First-principles data

Compound  Case  Theory  Remark  Energy change on reactive adsorption of the gas-phase molecule (negative if exothermic) [eV]
ZrCp(NMe2)3 adsorbed on Ge(100)-(2×1), with one OH and one H on each dimer, and every OH on the same side of the row  coverage 0.78 per nm², reacted: ZrC11H25N3O (with H2O from the surface, on Ge)  rev-vdW-DF2//r²SCAN+rVV10  not checked against measurements; other products may be lower  -2.01
SiMe3Cl adsorbed on bare α-Al2O3(1-102)  coverage 0.82 per nm², reacted: split into SiC3H9 (on O) and Cl (on Al), 1 Si-Cl bond opened  rev-vdW-DF2//r²SCAN+rVV10  not checked against measurements; other products may be lower  -1.38
HfCp(NMe2)3 adsorbed on bare β-Si3N4(0001)  coverage 0.67 per nm², reacted: split into HfC11H22N3 (on N and Si) and H (on N), 1 C-H bond opened  ωB97M-V//r²SCAN+rVV10  not checked against measurements; the surface is metastable, as it has a lower form; other products may be lower  -6.60
SiH2Cl2 on F/H-terminated GaN(10-10) (one F atop every surface Ga, one H atop every surface N)  coverage 1.01 per nm², reacted: split into SiH2FCl (with F from the surface, unbound) and Cl (on Ga), 1 Si-Cl bond opened  RPBE-D3//r²SCAN+rVV10  not checked against measurements; other products may be lower  -1.19
MeOH adsorbed on bare 4H-SiC(11-20)  coverage 0.93 per nm², reacted: split into CH3O (on Si) and H (on C), 1 O-H bond opened  RPBE-D3//r²SCAN+rVV10  the same calculation in r2SCAN+rVV10 missed its lab check; other products may be lower  -3.08
GaMe3 adsorbed on bare diamond(100), with symmetric dimers (2×1)  coverage 0.99 per nm², reacted: split into GaCH3 (on C) and 2 × CH3 (on C), 2 Ga-C bonds opened  r²SCAN+rVV10  this method missed its lab check; other products may be lower  -5.34
amorphous HfO2 with 6.7 F per nm², with adsorbed NF3  coverage 0.84 per nm², reacted: split into NO (with O from the surface, unbound) and 3 × F (on Hf), 3 F-N bonds opened  RPBE-D3//r²SCAN+rVV10  not checked against measurements; one small patch, and a learned potential made the glass; the surface is metastable, as it has a lower form; other products may be lower  -4.56
MoF6 on the bare AlN(10-10) surface  coverage 1.08 per nm², reacted: split into MoF4 (on Al and N) and 2 × F (on Al), 2 Mo-F bonds opened  RPBE-D3//r²SCAN+rVV10  not checked against measurements; other products may be lower  -6.76